orthorhombic Lu2ZrO5 (110) surface in Cmcm
functional: r²SCAN
surface energy: 1.0 J/m²

Y3C in Immm, (001) surface
functional: vdW-DF3-opt2
surface energy: 0.9 J/m²

rhombohedral V3MoO6 (0001) surface in R3
functional: r²SCAN
surface energy: 1.6 J/m²

monoclinic Zr3AsTe3 (102) surface in P21/m
functional: PBEsol
surface energy: 0.5 J/m²

cubic SrBi3 (110) surface in Pm-3m
functional: PBEsol
surface energy: 0.6 J/m²

hexagonal Zr5ZnSb3 (10-10) surface in P63/mcm
functional: r²SCAN
surface energy: 1.2 J/m²

tetragonal In2SnSe (111) surface in I-42d
functional: r2SCAN+rVV10
surface energy: 0.6 J/m²

orthorhombic Ag2SiS3 (100) surface in Cmc21
functional: r²SCAN
surface energy: 0.2 J/m²

Y3InC in Pm-3m, (210) surface
functional: r²SCAN
surface energy: 1.6 J/m²

hexagonal PrPt3Cu2 (11-20) surface in P6/mmm
functional: r²SCAN
surface energy: 1.6 J/m²

Rh2O3(II)-type Fe2O3 (001) surface
functional: r2SCAN+U
surface energy: 1.5 J/m²
measured: Fe2O3 (R-3c): mean surface energy = 1.357 J/m²

rhombohedral Ca3Pd2 (0001) surface in R-3
functional: PBEsol
surface energy: 0.7 J/m²